1. the gas-phase dissociative electron attachment e⁻ + MnCl2 → MnCl⁻ + Cl: r2SCAN-D4//ωB97X-D3(BJ) (remark: not checked against measurements) thermochemical threshold at 0 K 3.40 eV